Relaxed structures from a DFT study of Cr on Al's site in InAl3P4 (P-43m)

They can include metastable forms and reference structures, such as a clean host or a free molecule. Learned potentials proposed many of the starting structures, and made any amorphous part.

A periodic cell (Al17CrIn6P24, charge -3), relaxed in DD-RSH-CAM:
48
Lattice="-5.5794 -5.5794 5.5794 -5.5794 5.5794 5.5794 -5.5794 0 -11.1589" pbc="T T T"
P -7.043 -1.448 -9.682
Al -8.366 -0.009 -8.306
P -9.713 -1.483 -7.009
P -7.081 1.465 -7.007
Al -8.335 -2.793 -5.576
In -5.603 -0.01 -5.61
Al -8.391 2.787 -5.568
In -11.116 -5.569 -5.523
In -11.176 -0.051 -5.514
P -9.63 -4.114 -4.124
P -7.01 -1.469 -4.105
P -9.706 1.444 -4.097
Cr -11.155 -2.818 -2.779
Al -13.929 -0.022 -2.787
Al -8.368 -0.037 -2.77
Al -2.783 0.026 -2.785
Al -11.154 2.799 -2.785
Al -5.554 2.772 -2.787
P -7.03 -4.133 -1.456
P -12.588 1.446 -1.461
P -7.027 1.457 -1.465
P -9.682 4.126 -1.458
P -9.642 -1.493 -1.447
P -4.104 -1.458 -1.44
Al -8.33 -2.783 0.021
In -11.128 -0.069 -0.037
In -5.575 0.027 0.006
Al -8.355 2.781 0.007
P -9.695 -4.134 1.441
P -9.712 1.449 1.447
P -12.598 -1.488 1.453
P -7.013 -1.452 1.485
P -4.116 1.44 1.482
P -7.025 4.127 1.457
Al -5.59 -2.82 2.814
Al -13.93 -0.022 2.755
Al -8.363 0.038 2.794
Al -11.134 2.775 2.813
Al -5.588 2.761 2.791
P -9.698 -1.455 4.113
P -7.015 1.443 4.149
P -4.14 4.115 4.125
P -7.034 -4.139 4.16
Al -8.39 -2.799 5.586
In -11.14 0.028 5.581
Al -8.361 2.761 5.599
P -7.085 -1.488 7.046
P -9.7 1.456 7.069

A periodic cell (Al17CrIn6P24, charge -3, net moment 4 μB), relaxed in DD-RSH-CAM:
48
Lattice="-5.5794 -5.5794 5.5794 -5.5794 5.5794 5.5794 -5.5794 0 -11.1589" pbc="T T T"
P -7.04 -1.455 -9.683
Al -8.376 -0.03 -8.293
P -9.721 -1.505 -6.997
P -7.115 1.409 -6.989
Al -8.342 -2.831 -5.555
In -5.615 -0.007 -5.605
Al -8.385 2.749 -5.585
In -11.177 -0.042 -5.521
P -9.603 -4.167 -4.141
P -7.013 -1.476 -4.089
P -9.704 1.448 -4.09
Cr -11.157 -2.799 -2.78
Al -8.358 -0.015 -2.751
Al -2.784 0.019 -2.782
Al -11.154 2.786 -2.783
P -7.035 -4.14 -1.454
P -12.591 1.449 -1.464
P -7.006 1.478 -1.461
P -9.684 4.116 -1.458
P -4.114 -1.452 -1.435
P -9.592 -1.44 -1.406
Al -8.336 -2.77 0.021
In -11.12 -0.05 -0.038
In -16.678 0 0.048
In -5.583 0.019 0.018
Al -8.354 2.785 0.009
P -9.691 -4.143 1.44
P -12.586 -1.506 1.438
P -7.018 -1.448 1.502
P -4.109 1.434 1.478
P -9.712 1.466 1.456
P -7.02 4.132 1.459
Al -13.924 -0.034 2.74
Al -11.125 -2.802 2.776
Al -5.6 -2.809 2.829
Al -8.364 0.048 2.797
Al -11.145 2.775 2.822
Al -5.577 2.768 2.783
P -9.698 -1.452 4.099
P -7.014 1.46 4.142
P -4.13 4.106 4.107
P -7.035 -4.149 4.162
Al -8.384 -2.778 5.583
In -11.137 0.019 5.574
Al -8.364 2.774 5.597
P -7.131 -1.434 7.001
P -9.72 1.472 7.064
Al -8.359 -0.009 8.352

A periodic cell (Al17CrIn6P24, charge +3, net moment 2 μB), relaxed in DD-RSH-CAM:
48
Lattice="-5.5794 -5.5794 5.5794 -5.5794 5.5794 5.5794 -5.5794 0 -11.1589" pbc="T T T"
P -7.068 1.474 -7.064
P -9.705 -1.458 -7.031
Al -8.363 -2.778 -5.584
In -11.15 -0.018 -5.58
In -5.539 -0.001 -5.579
Al -8.385 2.806 -5.569
P -9.691 -4.09 -4.08
P -7.025 -1.442 -4.14
P -9.705 1.473 -4.126
P -12.607 4.125 -4.123
Cr -11.166 -2.771 -2.775
Al -13.972 -0.011 -2.761
Al -8.346 0.004 -2.828
Al -2.787 -0.026 -2.792
Al -11.159 2.793 -2.789
Al -5.585 2.784 -2.782
P -7.027 -4.096 -1.464
P -9.67 -1.453 -1.464
P -4.112 -1.457 -1.452
P -12.628 1.475 -1.461
P -7.044 1.464 -1.455
P -9.705 4.123 -1.459
Al -8.347 -2.806 0.014
In -11.174 -0.015 -0.005
In -5.589 -0.019 -0.013
In -0.029 0.003 0.001
Al -8.372 2.788 -0.006
P -9.688 1.449 1.445
P -7.041 4.125 1.45
P -9.695 -4.102 1.468
P -12.618 -1.45 1.455
P -7.027 -1.453 1.452
P -4.123 1.478 1.473
Al -5.583 -2.796 2.781
Al -13.929 -0.033 2.822
Al -8.371 -0.039 2.789
Al -2.814 -0.048 2.755
Al -11.137 2.785 2.778
Al -5.615 2.777 2.798
P -7.049 -4.102 4.111
P -9.707 -1.461 4.124
P -7.062 1.448 4.135
P -4.142 4.13 4.133
Al -8.388 -2.806 5.568
In -11.154 -0.021 5.58
Al -8.366 2.79 5.59
P -7.061 -1.461 7.045
P -9.692 1.466 7.042

A periodic cell (Al17CrIn6P24, charge -3, net moment 4 μB), relaxed in DD-RSH-CAM with forces of up to 0.10 eV/Å left:
48
Lattice="-5.5794 -5.5794 5.5794 -5.5794 5.5794 5.5794 -5.5794 0 -11.1589" pbc="T T T"
P -7.04 -1.433 -9.686
Al -8.41 -0.007 -8.322
P -9.717 -1.493 -6.995
P -7.115 1.409 -7.012
In -11.12 -5.552 -5.555
Al -8.35 -2.859 -5.564
In -5.613 0.022 -5.607
Al -8.394 2.719 -5.592
P -9.632 -4.165 -4.138
P -7.028 -1.46 -4.122
P -9.723 1.437 -4.097
Cr -11.167 -2.79 -2.785
Al -5.591 -2.781 -2.791
Al -8.341 0.01 -2.752
Al -2.793 -0.01 -2.79
Al -11.164 2.773 -2.79
P -4.121 -1.461 -1.457
P -12.601 1.436 -1.475
P -7.002 1.494 -1.453
P -9.698 4.141 -1.477
P -7.023 -4.131 -1.446
P -9.611 -1.422 -1.432
Al -8.351 -2.74 -0.002
In -11.11 -0.028 -0.033
In -5.592 -0.024 0
Al -8.38 2.818 -0.016
P -9.682 -4.128 1.437
P -12.605 -1.488 1.411
P -4.14 1.448 1.448
P -7.021 -1.451 1.499
P -9.7 1.477 1.458
P -7.042 4.122 1.46
Al -11.151 -2.779 2.744
Al -13.91 -0.008 2.743
Al -5.592 -2.787 2.835
Al -8.373 0.009 2.789
Al -5.573 2.795 2.793
P -7.061 -4.13 4.144
P -9.72 -1.453 4.084
P -7.044 1.476 4.121
P -4.13 4.117 4.119
Al -8.389 -2.744 5.584
In -11.151 -0.026 5.577
In -5.623 -0.022 5.607
Al -8.358 2.813 5.598
P -7.125 -1.417 7.003
P -9.738 1.491 7.031
Al -8.395 0.012 8.331

A periodic cell (Al17CrIn6P24, charge -1, net moment 4 μB), relaxed in DD-RSH-CAM:
48
Lattice="-5.5794 -5.5794 5.5794 -5.5794 5.5794 5.5794 -5.5794 0 -11.1589" pbc="T T T"
P -9.753 -1.502 -6.977
P -7.133 1.379 -7.05
In -5.598 0.011 -5.621
Al -8.384 2.75 -5.608
In -11.142 -5.574 -5.543
Al -8.36 -2.824 -5.54
In -11.196 -0.008 -5.535
P -9.615 -4.202 -4.106
P -7.013 -1.447 -4.122
P -9.715 1.468 -4.116
Cr -11.159 -2.786 -2.787
Al -2.79 0.015 -2.781
Al -8.319 0.052 -2.792
Al -11.167 2.781 -2.787
P -7.022 -4.138 -1.463
P -4.123 -1.457 -1.461
P -9.594 -1.385 -1.475
P -12.616 1.462 -1.453
P -6.986 1.5 -1.457
P -9.696 4.116 -1.467
Al -8.355 -2.765 -0.029
In -11.124 -0.012 -0.043
In -5.581 -0.001 0.001
Al -8.363 2.802 -0.006
P -9.68 -4.13 1.426
P -12.572 -1.501 1.404
P -9.702 1.472 1.447
P -1.471 -1.458 1.47
P -7.045 -1.445 1.467
P -4.139 1.442 1.477
P -7.04 4.133 1.467
Al -11.12 -2.787 2.754
Al -5.626 -2.784 2.825
Al -13.89 -0.057 2.76
Al -2.854 -0.061 2.829
Al -8.371 0.025 2.79
Al -11.16 2.789 2.786
Al -5.581 2.799 2.798
P -9.697 -1.451 4.106
P -7.036 1.471 4.128
P -7.062 -4.125 4.164
Al -8.395 -2.763 5.611
In -11.153 -0.006 5.577
Al -8.371 2.799 5.589
P -9.754 1.499 7.039
P -7.141 -1.39 7.051
Al -8.417 0.05 8.364
P -9.713 -1.447 9.702
